Relaxed structures from a DFT study of In on Hf's site near the interface of amorphous HfO2 on amorphous In3GaZn2O8

They can include metastable forms and reference structures, such as a clean host or a free molecule. Learned potentials proposed many of the starting structures, and made any amorphous part.

A periodic cell (Ga10Hf39In31O160Zn20, net moment 1 μB), relaxed in r2SCAN:
260
Lattice="11 0 0 0 11 0 0 0 26.6804" pbc="T T T"
O 4.338 5.744 0.334
In 1.716 9.258 0.265
O 5.069 0.009 0.507
Ga 0.832 4.094 0.742
O 3.463 8.265 0.729
O 10.499 5.402 0.912
In 9.617 1.844 0.954
Zn 5.075 1.876 1.077
O 0.389 7.798 1.132
O 7 5.301 1.431
Zn 6.897 7.388 1.421
O 7.405 9.665 1.484
O 8.842 7.346 1.591
In 9.604 9.393 1.795
O 0.581 2.621 1.912
O 0.694 10.224 1.9
In 1.877 0.962 1.985
O 1.934 5.062 1.979
In 4.864 9.509 1.956
In 3.653 6.511 2.116
Zn 7.217 0.422 2.294
In 8.879 5.265 2.344
O 3.572 2.163 2.408
Ga 0.724 6.463 2.406
O 9.229 0.41 2.477
O 6.422 2.276 2.514
Zn 5.921 4.119 2.458
O 9.139 3.199 2.759
O 5.381 7.611 2.761
O 3.127 10.416 2.924
Zn 3.025 3.803 3.279
O 2.107 7.346 3.296
O 4.597 5.022 3.468
O 5.779 10.711 3.543
O 10.503 5.922 3.667
In 1.531 9.258 3.696
Zn 4.241 0.864 3.824
O 10.26 9.089 3.887
Zn 7.75 2.445 3.972
In 10.998 3.381 3.98
O 7.886 5.617 4.241
O 0.695 1.268 4.252
In 9.943 0.127 4.509
In 5.774 6.58 4.662
In 9.24 7.375 4.674
O 1.86 3.942 4.777
O 8.005 0.695 4.939
O 7.286 8.098 4.864
In 6.642 9.946 5.317
O 3.497 1.337 5.484
O 9.788 3.643 5.63
O 7.051 3.098 5.684
O 3.838 6.914 5.658
O 1.854 9.322 5.75
Ga 8.087 4.652 5.86
In 1.544 1.13 6.221
In 2.619 5.26 6.202
O 4.751 9.703 6.326
O 6.321 5.52 6.369
O 10.659 0.029 6.508
Ga 3.355 8.469 6.508
O 9.907 7.925 6.557
Ga 4.263 0.406 6.895
Zn 5.501 3.589 6.871
In 7.637 1.426 6.96
Zn 0.328 9.16 6.973
O 7.478 10.348 7.197
O 5.573 1.566 7.399
O 1.012 5.523 7.441
O 3.83 4.236 7.495
O 8.831 5.298 7.451
In 10.591 3.963 7.651
O 2.745 0.285 7.902
O 0.865 2.239 7.911
Ga 9.165 7.032 7.945
O 9.095 2.32 8.078
Zn 6.35 6.067 8.179
O 2.835 8.083 8.238
In 10.324 0.568 8.551
O 6.34 4.081 8.802
O 7.553 7.539 8.752
O 0.51 9.758 8.85
Zn 1.489 6.703 8.948
In 7.049 9.652 9.082
Zn 2.16 1.905 9.328
O 10.445 7.002 9.282
Zn 5.434 1.294 9.403
In 2.656 9.763 9.528
In 4.314 4.457 9.555
O 5.015 10.359 9.583
O 7.304 1.2 9.681
In 8.027 3.356 9.746
O 9.072 10.014 9.722
O 10.062 4.23 9.787
O 5.272 6.435 9.83
O 4.004 2.426 9.86
O 2.64 5.625 10.204
Ga 10.541 8.782 10.245
O 10.446 1.179 10.512
O 2.341 0.436 10.737
O 1.363 8.047 10.704
Ga 9.823 5.887 10.784
In 7.018 7.05 10.999
In 3.744 7.165 11.143
In 8.527 0.541 11.23
O 1.679 2.93 11.191
O 8.026 5.243 11.18
O 6.718 9.106 11.192
O 9.189 7.641 11.312
In 10.625 3.018 11.564
O 3.601 9.15 11.585
Ga 5.194 10.118 11.555
Zn 0.771 0.355 11.804
O 8.517 2.666 11.754
In 3.602 1.909 11.903
O 4.091 4.067 12.057
In 2.042 4.764 12.1
O 10.818 9.677 12.094
O 5.482 0.891 12.214
O 10.87 5.192 12.19
O 5.437 6.752 12.537
In 1.344 8.307 12.814
Zn 8.089 4.174 12.905
O 10.858 1.506 13.142
O 2.616 6.585 13.052
In 9.14 8.766 13.075
O 8.167 10.735 13.081
Ga 5.022 5.088 13.245
O 2.687 0.983 13.574
O 5.253 9.874 13.68
O 6.438 4.064 13.787
O 10.695 7.436 13.86
O 1.259 3.891 13.974
Zn 5.872 8.039 13.981
O 7.734 7.694 14.058
Hf 6.362 0.459 14.229
O 9.276 4.411 14.439
Hf 10.996 5.54 14.42
Zn 3.422 10.297 14.353
Zn 9.729 0.663 14.529
Hf 1.275 1.958 14.64
O 2.149 8.838 14.702
O 4.373 5.241 14.98
O 5.178 1.95 15.09
O 0.449 0.082 15.437
O 8.077 0.469 15.406
In 3.169 6.977 15.365
O 10.334 2.49 15.562
Zn 8.296 6.804 15.597
O 4.933 8.036 15.661
Hf 5.793 3.909 15.757
O 1.45 5.929 15.87
O 2.424 2.392 16.24
O 5.862 10.814 16.203
O 9.947 5.966 16.257
O 3.104 10.752 16.291
O 7.434 2.792 16.422
O 7.064 5.395 16.381
Hf 9.13 3.938 16.534
Hf 1.363 9.752 16.674
Hf 4.333 1.232 16.867
O 7.606 7.965 17.067
Hf 5.772 8.969 17.208
Hf 7.766 0.926 17.325
O 4.641 3.426 17.346
O 2.442 7.937 17.422
O 10.758 8.326 17.368
O 0.101 4.115 17.577
Hf 0.635 6.471 17.669
O 9.457 10.711 17.684
Hf 2.002 3.359 17.912
O 9.282 2.135 18.166
O 5.926 1.296 18.339
O 8.59 4.691 18.31
Hf 7.029 6.075 18.352
O 5.271 7.415 18.431
Hf 9.013 8.837 18.364
O 4.464 9.938 18.546
O 7.206 10.045 18.54
O 1.286 10.697 18.475
O 3.346 1.916 18.684
O 2.154 5.221 18.729
O 0.89 2.168 19.125
Hf 10.49 0.586 19.222
O 5.941 4.857 19.341
Hf 3.526 8.179 19.332
Hf 5.221 3.027 19.445
Hf 10.062 3.701 19.459
O 10.658 5.88 19.518
O 8.311 7.208 19.505
O 1.421 7.74 19.787
O 9.994 9.509 20.011
Hf 2.5 0.692 20.095
Hf 5.897 10.726 20.061
O 6.82 2.489 20.503
O 4.51 1.072 20.739
O 9.813 1.951 20.682
Hf 1.502 5.804 20.66
O 3.586 6.622 20.656
O 2.708 9.719 20.735
O 8.743 4.501 20.789
O 0.629 0.203 21.005
O 5.105 9.089 20.954
O 4.258 3.715 21.135
O 0.488 3.997 21.052
Hf 9.271 6.366 21.159
Hf 0.682 9.096 21.219
O 7.352 10.718 21.391
O 2.282 1.937 21.725
O 0.069 6.985 21.916
Hf 7.465 3.512 22.011
Hf 0.297 2.148 22.086
O 8.012 7.642 22.103
Hf 4.376 5.522 22.201
O 6.392 5.236 22.375
O 2.246 5.656 22.549
Hf 3.898 9.148 22.591
Hf 4.133 2.174 22.654
Hf 8.187 9.557 22.673
O 1.946 8.577 22.832
O 10.202 9.42 22.809
O 4.171 0.05 23.119
O 8.828 5.395 23.113
O 6.174 2.378 23.261
O 8.892 2.624 23.273
O 4.787 7.378 23.285
O 4.026 4.08 23.619
O 0.592 0.683 23.73
O 0.431 3.259 23.814
Hf 7.234 6.617 23.813
Hf 1.335 6.883 23.841
O 7.245 8.68 24.271
O 8.605 10.942 24.263
Hf 9.723 4.21 24.537
O 3.206 1.86 24.562
Hf 7.513 1.722 24.685
Hf 10.492 10.262 24.705
O 6.122 0.208 24.919
O 10.911 5.918 24.912
O 3.735 9.212 24.866
O 5.742 5.798 25.004
O 2.786 6.316 25.068
O 0.568 8.514 25.248
Hf 4.116 0.134 25.258
Hf 1.169 1.905 25.273
O 8.044 3.527 25.492
O 8.37 6.312 25.514
Hf 3.863 4.319 25.594
Hf 4.471 7.39 25.598
Hf 7.26 9.91 26.088
O 10.836 0.581 26.21
O 10.595 3.135 26.199
O 9.272 9.167 26.225
O 5.298 3.146 26.343
O 2.166 3.521 26.283
Zn 6.76 4.704 26.305
Hf 10.011 7.123 26.361
O 2.378 0.322 26.508
O 7.916 0.98 26.645
O 6.028 8.298 26.569

A periodic cell (Ga10Hf39In31O160Zn20, charge -1), relaxed in r2SCAN:
260
Lattice="11 0 0 0 11 0 0 0 26.6804" pbc="T T T"
O 4.34 5.731 0.328
In 1.716 9.247 0.256
O 5.054 0.011 0.512
Ga 0.833 4.084 0.741
O 3.462 8.256 0.725
In 9.615 1.836 0.95
O 10.501 5.392 0.912
Zn 5.062 1.877 1.08
O 0.391 7.787 1.128
O 6.999 5.296 1.429
Zn 6.896 7.383 1.417
O 7.404 9.652 1.476
O 8.842 7.337 1.585
In 9.6 9.386 1.788
O 0.58 2.612 1.914
In 4.86 9.502 1.949
O 0.69 10.214 1.893
In 1.875 0.952 1.98
O 1.934 5.053 1.978
In 3.65 6.503 2.105
Zn 7.211 0.421 2.265
In 8.878 5.259 2.342
O 3.565 2.156 2.415
Ga 0.723 6.454 2.404
O 9.224 0.404 2.475
O 6.421 2.276 2.508
Zn 5.92 4.118 2.46
O 9.136 3.193 2.757
O 5.377 7.605 2.756
O 3.121 10.406 2.922
Zn 3.022 3.796 3.286
O 2.106 7.339 3.291
O 4.593 5.018 3.466
O 5.777 10.71 3.53
O 10.499 5.921 3.665
In 1.523 9.25 3.691
Zn 4.232 0.849 3.831
O 10.251 9.084 3.88
Zn 7.744 2.435 3.972
In 10.993 3.373 3.982
O 7.879 5.616 4.236
O 0.688 1.262 4.253
In 9.934 0.122 4.511
In 5.763 6.582 4.662
In 9.23 7.372 4.67
O 1.853 3.946 4.777
O 7.997 0.693 4.942
O 7.277 8.101 4.855
In 6.632 9.948 5.313
O 3.49 1.334 5.487
O 9.781 3.644 5.627
O 7.041 3.096 5.681
O 3.828 6.918 5.655
O 1.837 9.317 5.743
Ga 8.077 4.649 5.858
In 1.533 1.126 6.226
In 2.608 5.264 6.21
O 4.737 9.709 6.312
O 6.312 5.521 6.366
O 10.645 0.031 6.51
O 9.893 7.931 6.549
Ga 3.342 8.475 6.506
Ga 4.252 0.406 6.908
Zn 5.492 3.588 6.876
In 7.622 1.425 6.97
Zn 0.315 9.163 6.977
O 7.458 10.347 7.195
O 5.56 1.569 7.406
O 8.823 5.306 7.44
O 0.997 5.536 7.436
O 3.822 4.242 7.495
In 10.581 3.97 7.656
O 2.723 0.277 7.894
O 0.856 2.247 7.906
Ga 9.146 7.043 7.94
O 9.085 2.325 8.07
Zn 6.338 6.065 8.181
O 2.817 8.093 8.229
In 10.311 0.573 8.561
O 7.535 7.547 8.738
O 6.33 4.077 8.794
O 0.489 9.762 8.846
Zn 1.469 6.718 8.952
In 7.028 9.661 9.087
Zn 2.128 1.916 9.347
O 10.421 7.014 9.276
Zn 5.423 1.304 9.426
In 2.63 9.767 9.532
In 4.304 4.452 9.565
O 4.988 10.371 9.568
O 7.296 1.207 9.677
In 8.021 3.363 9.745
O 9.053 10.024 9.723
O 10.054 4.234 9.782
O 5.265 6.426 9.829
O 3.98 2.425 9.863
O 2.63 5.637 10.184
Ga 10.52 8.795 10.258
O 10.436 1.192 10.517
O 2.312 0.441 10.735
O 1.337 8.051 10.695
Ga 9.809 5.901 10.774
In 7.009 7.056 11.006
O 8.013 5.251 11.147
In 3.746 7.162 11.144
In 8.525 0.561 11.24
O 1.656 2.946 11.175
O 6.661 9.091 11.162
O 9.172 7.656 11.322
In 10.608 3.025 11.589
O 3.57 9.15 11.567
Ga 5.162 10.123 11.555
O 8.499 2.687 11.753
Zn 0.77 0.378 11.857
In 3.567 1.913 11.921
O 4.074 4.078 12.03
In 2.024 4.782 12.078
O 10.809 9.69 12.084
O 5.445 0.89 12.202
O 10.859 5.217 12.172
O 5.433 6.748 12.541
In 1.363 8.339 12.81
Zn 8.075 4.213 12.895
O 2.616 6.593 13.025
O 8.064 10.701 13.029
In 9.141 8.798 13.096
O 10.826 1.512 13.156
Ga 5 5.08 13.239
O 2.623 0.998 13.572
O 5.216 9.865 13.671
O 6.414 4.046 13.755
O 1.246 3.934 13.947
O 10.712 7.486 13.86
Zn 5.877 8.044 13.981
O 7.739 7.705 14.063
Hf 6.371 0.421 14.216
O 9.2 4.603 14.416
Hf 10.987 5.589 14.397
Zn 3.384 10.349 14.351
Zn 9.79 0.743 14.693
Hf 1.201 2.039 14.693
O 2.196 8.814 14.703
O 4.355 5.205 14.971
O 5.194 1.923 15.078
O 8.095 0.407 15.393
In 3.195 6.963 15.372
O 0.493 10.986 15.402
Zn 8.285 6.718 15.562
O 10.441 2.458 15.661
Hf 5.818 3.892 15.738
O 4.967 8.008 15.672
O 1.461 5.931 15.855
O 2.469 2.402 16.236
O 5.88 10.788 16.203
O 9.986 5.956 16.273
O 3.129 10.738 16.313
O 7.496 2.777 16.36
Hf 9.237 3.872 16.435
O 6.977 5.426 16.376
Hf 1.376 9.736 16.655
Hf 4.356 1.223 16.851
O 7.639 7.939 17.058
Hf 5.81 8.94 17.211
Hf 7.788 0.908 17.316
O 4.703 3.4 17.347
O 2.482 7.897 17.431
O 10.791 8.3 17.37
O 0.123 4.115 17.611
Hf 0.64 6.434 17.655
O 9.487 10.682 17.661
Hf 2.002 3.328 17.92
O 8.606 4.636 18.238
O 5.953 1.281 18.332
O 9.24 2.071 18.259
Hf 7.062 6.024 18.341
Hf 9.039 8.809 18.339
O 5.295 7.393 18.438
O 7.237 10.03 18.539
O 1.299 10.672 18.482
O 4.496 9.906 18.569
O 3.363 1.902 18.683
O 2.177 5.189 18.737
O 0.89 2.135 19.128
Hf 10.488 0.556 19.23
Hf 3.536 8.147 19.294
Hf 5.239 3.007 19.436
Hf 10.037 3.671 19.439
O 5.969 4.835 19.368
O 10.661 5.864 19.523
O 8.333 7.184 19.493
O 1.428 7.717 19.789
O 10.004 9.485 20.009
Hf 2.514 0.656 20.074
Hf 5.931 10.72 20.061
O 6.822 2.454 20.518
Hf 1.506 5.781 20.648
O 4.525 1.05 20.735
O 9.829 1.929 20.716
O 3.6 6.613 20.654
O 2.738 9.685 20.731
O 8.721 4.493 20.76
O 0.653 0.176 21.008
O 0.485 3.983 21.048
O 5.171 9.103 21.006
O 4.266 3.698 21.13
Hf 9.283 6.348 21.14
Hf 0.698 9.074 21.206
O 7.405 10.727 21.379
O 2.301 1.918 21.706
O 0.075 6.968 21.921
Hf 7.473 3.494 22.008
Hf 0.324 2.138 22.071
O 8.024 7.623 22.097
Hf 4.383 5.505 22.183
O 6.396 5.218 22.38
O 2.254 5.637 22.541
Hf 4.139 2.158 22.641
Hf 3.914 9.137 22.58
Hf 8.195 9.541 22.66
O 1.953 8.562 22.831
O 10.206 9.407 22.808
O 4.17 0.041 23.123
O 8.832 5.368 23.103
O 6.175 2.367 23.269
O 8.878 2.613 23.291
O 4.787 7.359 23.291
O 4.03 4.067 23.612
O 0.604 0.666 23.732
O 0.426 3.243 23.813
Hf 7.241 6.599 23.801
Hf 1.338 6.867 23.822
O 7.248 8.662 24.265
O 8.601 10.924 24.266
Hf 9.72 4.198 24.538
O 3.206 1.854 24.561
Hf 7.51 1.712 24.688
Hf 10.495 10.251 24.694
O 6.121 0.192 24.923
O 10.918 5.904 24.909
O 3.738 9.202 24.868
O 5.751 5.786 25.004
O 2.788 6.3 25.063
O 0.568 8.502 25.244
Hf 4.114 0.126 25.254
Hf 1.167 1.895 25.269
O 8.052 3.509 25.515
O 8.381 6.293 25.504
Hf 3.861 4.307 25.583
Hf 4.473 7.375 25.583
Hf 7.267 9.891 26.074
O 10.829 0.573 26.205
O 10.6 3.127 26.202
O 9.276 9.152 26.222
O 5.297 3.136 26.339
O 2.168 3.51 26.284
Zn 6.756 4.69 26.305
Hf 10.018 7.11 26.353
O 2.373 0.312 26.505
O 6.025 8.289 26.564
O 7.912 0.963 26.653

A periodic cell (Ga10Hf39In31O160Zn20, charge -1), relaxed in HSE06:
260
Lattice="11 0 0 0 11 0 0 0 26.6804" pbc="T T T"
O 4.335 5.782 0.328
In 1.711 9.247 0.259
O 5.037 0.036 0.529
O 3.466 8.291 0.722
Ga 0.829 4.084 0.752
O 10.505 5.402 0.921
In 9.633 1.832 0.955
Zn 5.064 1.893 1.105
O 0.396 7.796 1.12
O 7.029 5.315 1.433
Zn 6.897 7.4 1.419
O 7.42 9.676 1.471
O 8.849 7.361 1.573
In 9.602 9.404 1.79
In 1.902 0.948 1.929
O 0.604 2.597 1.915
O 0.693 10.223 1.892
O 1.935 5.074 1.966
In 4.85 9.525 1.952
In 3.655 6.534 2.103
Zn 7.211 0.424 2.292
O 3.56 2.157 2.437
Zn 5.934 4.14 2.446
In 8.895 5.278 2.356
Ga 0.725 6.468 2.399
O 9.23 0.418 2.482
O 6.444 2.296 2.515
O 9.172 3.216 2.767
O 5.372 7.633 2.758
O 3.107 10.414 2.918
Zn 3.022 3.826 3.265
O 2.109 7.369 3.262
O 4.601 5.046 3.442
O 5.761 10.715 3.544
O 10.487 5.989 3.656
In 1.515 9.262 3.683
Zn 4.199 0.844 3.854
O 10.241 9.108 3.879
Zn 7.766 2.449 3.975
In 0.006 3.346 4.002
O 7.889 5.634 4.241
O 0.655 1.277 4.309
In 9.926 0.124 4.525
In 5.754 6.592 4.664
In 9.219 7.398 4.669
O 1.849 3.995 4.751
O 7.995 0.69 4.943
O 7.264 8.112 4.856
In 6.615 9.949 5.319
O 3.458 1.304 5.518
O 9.797 3.675 5.628
O 7.062 3.104 5.688
O 3.813 6.914 5.66
O 1.822 9.311 5.729
Ga 8.086 4.662 5.855
In 2.599 5.259 6.218
In 1.517 1.083 6.259
O 4.723 9.706 6.312
O 6.316 5.532 6.352
O 10.628 0.013 6.527
O 9.888 7.908 6.549
Ga 3.326 8.475 6.502
Ga 4.247 0.395 6.934
Zn 5.507 3.596 6.885
In 7.615 1.426 6.963
Zn 0.301 9.154 6.98
O 7.429 10.36 7.196
O 5.558 1.571 7.394
O 8.818 5.294 7.448
O 3.837 4.269 7.491
O 1.003 5.502 7.455
In 10.576 3.953 7.657
O 2.72 0.252 7.917
O 0.849 2.229 7.911
Ga 9.152 7.023 7.944
O 9.085 2.304 8.056
Zn 6.346 6.054 8.178
O 2.784 8.105 8.22
In 10.294 0.568 8.572
O 7.539 7.541 8.729
O 6.333 4.08 8.803
O 0.46 9.758 8.856
Zn 1.469 6.706 8.963
In 7.037 9.64 9.081
O 10.417 7.005 9.284
Zn 5.435 1.319 9.423
Zn 2.125 1.905 9.359
In 2.592 9.75 9.547
O 5.043 10.389 9.55
In 4.299 4.454 9.554
O 7.306 1.272 9.704
In 8.028 3.367 9.744
O 9.033 10.038 9.732
O 10.042 4.225 9.777
O 5.262 6.413 9.832
O 3.98 2.437 9.867
O 2.643 5.639 10.197
Ga 10.506 8.793 10.27
O 10.427 1.187 10.522
O 2.31 0.43 10.743
O 1.319 8.063 10.708
Ga 9.805 5.894 10.777
In 6.999 7.041 10.993
O 8.015 5.259 11.148
O 6.654 9.061 11.149
In 8.516 0.584 11.243
O 1.652 2.947 11.176
In 3.761 7.146 11.161
O 9.167 7.655 11.316
O 3.596 9.135 11.499
Ga 5.173 10.12 11.523
In 10.614 3.019 11.582
O 8.52 2.703 11.758
Zn 0.758 0.374 11.864
In 3.565 1.91 11.916
O 4.059 4.067 12.052
In 2.025 4.774 12.079
O 10.8 9.681 12.1
O 5.431 0.88 12.192
O 10.862 5.205 12.164
O 5.439 6.731 12.543
In 1.334 8.307 12.817
Zn 8.071 4.211 12.903
O 2.617 6.592 13.008
O 8.046 10.698 13.007
In 9.123 8.797 13.077
O 10.839 1.524 13.164
Ga 4.987 5.073 13.251
O 2.634 1.014 13.568
O 5.208 9.867 13.663
O 6.407 4.049 13.76
O 10.691 7.469 13.846
O 1.255 3.945 13.947
Zn 5.873 8.047 13.973
O 7.742 7.75 14.093
Hf 6.37 0.415 14.206
Zn 3.375 10.351 14.346
O 9.197 4.613 14.424
Hf 10.987 5.58 14.397
Zn 9.808 0.768 14.722
Hf 1.215 2.046 14.69
O 2.19 8.809 14.687
O 4.362 5.219 14.985
O 5.211 1.922 15.083
O 0.511 0.005 15.418
O 8.095 0.429 15.379
In 3.196 6.973 15.391
Zn 8.29 6.728 15.569
O 10.461 2.485 15.661
Hf 5.828 3.896 15.742
O 4.964 8.009 15.67
O 1.462 5.949 15.85
O 2.476 2.409 16.242
O 5.893 10.793 16.205
O 9.997 5.957 16.273
O 3.138 10.742 16.309
O 7.503 2.784 16.37
Hf 9.24 3.881 16.445
O 6.989 5.426 16.384
Hf 1.393 9.743 16.665
Hf 4.364 1.233 16.852
O 7.64 7.936 17.077
Hf 5.809 8.94 17.208
Hf 7.784 0.911 17.308
O 4.721 3.386 17.345
O 2.48 7.909 17.436
O 10.79 8.306 17.381
O 0.123 4.124 17.621
Hf 0.64 6.439 17.651
O 9.473 10.689 17.668
Hf 1.996 3.332 17.921
O 8.617 4.649 18.243
O 5.956 1.278 18.342
O 9.247 2.077 18.254
Hf 7.069 6.031 18.347
Hf 9.038 8.817 18.349
O 5.301 7.4 18.44
O 7.23 10.029 18.538
O 1.295 10.688 18.482
O 4.499 9.905 18.558
O 3.366 1.919 18.687
O 2.171 5.192 18.733
O 0.895 2.143 19.135
Hf 10.488 0.569 19.228
Hf 3.556 8.152 19.323
Hf 5.246 3.008 19.444
Hf 10.039 3.68 19.444
O 5.971 4.832 19.352
O 10.67 5.879 19.53
O 8.34 7.192 19.504
O 1.449 7.727 19.806
O 10.011 9.503 20.009
Hf 5.911 10.708 20.048
Hf 2.507 0.677 20.076
O 6.82 2.466 20.533
Hf 1.512 5.792 20.648
O 4.52 1.05 20.733
O 9.835 1.94 20.713
O 3.602 6.595 20.655
O 2.725 9.709 20.737
O 8.721 4.502 20.762
O 0.65 0.194 21.005
O 0.484 3.994 21.047
O 5.122 9.08 20.971
O 4.289 3.701 21.149
Hf 9.292 6.351 21.142
Hf 0.701 9.089 21.206
O 7.363 10.689 21.386
O 2.305 1.929 21.713
O 0.083 6.979 21.924
Hf 7.47 3.512 22.016
Hf 0.328 2.152 22.068
O 8.04 7.625 22.11
Hf 4.379 5.51 22.203
O 6.396 5.235 22.392
O 2.254 5.646 22.544
Hf 4.147 2.163 22.647
Hf 3.907 9.152 22.583
Hf 8.202 9.541 22.665
O 1.956 8.573 22.831
O 10.214 9.418 22.81
O 4.193 0.05 23.128
O 8.833 5.368 23.099
O 6.182 2.377 23.28
O 8.876 2.628 23.294
O 4.782 7.377 23.287
O 4.033 4.069 23.63
O 0.6 0.683 23.728
O 0.414 3.251 23.818
Hf 7.251 6.604 23.803
Hf 1.34 6.879 23.82
O 7.264 8.665 24.269
O 8.608 10.924 24.262
Hf 9.713 4.218 24.55
O 3.204 1.846 24.564
Hf 7.528 1.718 24.684
Hf 10.506 10.263 24.692
O 6.131 0.207 24.946
O 10.925 5.92 24.913
O 3.742 9.218 24.858
O 5.754 5.814 25.01
O 2.799 6.319 25.057
O 0.579 8.519 25.245
Hf 4.122 0.134 25.26
Hf 1.166 1.915 25.259
O 8.041 3.518 25.505
O 8.401 6.281 25.494
Hf 3.848 4.351 25.595
Hf 4.481 7.405 25.584
Hf 7.29 9.905 26.075
O 10.841 0.589 26.197
O 10.594 3.136 26.214
O 9.294 9.164 26.222
O 2.16 3.526 26.278
Zn 6.756 4.702 26.309
O 5.265 3.2 26.403
Hf 10.021 7.121 26.362
O 2.372 0.306 26.505
O 7.943 0.975 26.641
O 6.033 8.318 26.564
